| crystal | case | functional | remark | result |
|---|---|---|---|---|
| amorphous Ga0.9Nb0.1O1.6 on GaN | - | r²SCAN | a learned potential made the glass | volumetric mass density of the gate dielectric 4.768 g/cm3; high-frequency dielectric constant of the insulator 3.404 |
| Fm-3m NdSe(100) on Cmcm SnSe(010) | - | r2SCAN+rVV10 | - | minimum atom–atom distance between film and substrate 3.14 Å; interface dipole Δ -0.98 eV |
| InP3 contact to GaAs(100) | - | r²SCAN | - | interface energy per unit area 0.71 J m-2 |
| CrB2 contact to α-Ga2O3(0001) | - | r2SCAN with HSE06 band edges | this method failed its lab check | φBn 0.74 eV; φBp 3.88 eV |
| Pt(111)/WO3(001) stack | - | r2SCAN+rVV10 | this method failed a lab check: a work of adhesion's change between two substrates | interfacial cleavage energy 0.62 J m-2; effective work of adhesion min(W_sep, 2γ_metal) 0.62 J m-2; wetting angle θ 135 deg |
| rhombohedral CaSnO3(10-14)/cubic MgAl2O4(110) heterojunction | - | r2SCAN+rVV10 with HSE06 band edges | - | valence band offset Ev(CaSnO3) − Ev(MgAl2O4) -0.36 eV; conduction band offset Ec(CaSnO3) − Ec(MgAl2O4) -2.82 eV |
| Al(111) on Pt2Si(101) (ThH2 structure) | - | r2SCAN+rVV10 | this method failed its lab check | interfacial cleavage energy 2.73 J m-2; effective work of adhesion min(W_sep, 2γ_metal) 2.06 J m-2; wetting angle θ 0 deg |
| cubic Mg2Si(110)/cubic La2Zr2O7(110) heterojunction | - | r2SCAN+rVV10 with HSE06 band edges | - | valence band offset Ev(Mg2Si) − Ev(La2Zr2O7) 3.59 eV; conduction band offset Ec(Mg2Si) − Ec(La2Zr2O7) -1.42 eV |
| hexagonal MnBi(10-10) on a cubic Si(110) substrate | - | r2SCAN+rVV10 with HSE06 band edges | this method failed a lab check: a barrier's change between two metals on one substrate | φBn 0.51 eV; φBp 0.61 eV |
| P-6m2 LiPd(0001) on P21/c Mg3P2O8(011) | - | r2SCAN+rVV10 | - | minimum atom–atom distance between film and substrate 1.87 Å; interface dipole Δ 0.21 eV |
| Bi in place of Ge or Si at the interface of CoSi2(001) on Si0.5Ge0.5(001) | 1.62×10¹⁴ per cm² | r²SCAN | a lone dopant may differ; an idealized interface; this method failed its lab check | n-type SBH modulation by the interfacial dopant, relative to the undoped contact -0.11 eV |
| In0.5Ga0.5As0.875Sb0.125/In0.125Al0.875Sb interface, pseudomorphic on GaP0.0625Sb0.9375(001) | - | HSE06+SOC | - | conduction band offset Ec(In0.125Al0.875Sb) − Ec(In0.5Ga0.5As0.875Sb0.125) 1.209 eV; valence band offset Ev(In0.5Ga0.5As0.875Sb0.125) − Ev(In0.125Al0.875Sb) -0.094 eV; calculated band gap of In0.5Ga0.5As0.875Sb0.125 0.171 eV; calculated band gap of In0.125Al0.875Sb 1.286 eV |